Task: estimate the LAK result for Ga₂NAs (P3m1, No. 156).
Answer: average DOS within approximately ±0.2 eV of the Fermi level 0.102 states/eV per atom